Simulation summary

Formula  Space group  System  Functional  E_surf [J/m2]
CsK3Li12Si4O16  I4/m  (130) surface  r²SCAN  0.70
ordered TlTe0.5S1.5  Pnma  (210) face  r²SCAN  0.14
CuNiSc  Imma  (010) face, NM calculation  r²SCAN  1.87
AlFe3Nb2  P6_3/mmc  (11-22) face  r²SCAN  2.52
AuNb6Ta  Pm-3  (100) face  r²SCAN  2.39
Sn3AuBa  I4mm  (112) face  LDA  0.61
IrZrSi  Pnma  (013) face  r²SCAN  2.28
ZnNi5Fe4  Pmmm  (111) face  r²SCAN  2.30
HgAg2SiSe4  I-42m  (001) face  r²SCAN  0.22
Ti3Zr12AuPb16O48  P1  (010) face  r²SCAN  1.08
Pt3Fe2  Fdd2  (151) face  r²SCAN  1.78
HgAg2GeS4  Pc  (011) face  r2SCAN+rVV10  0.36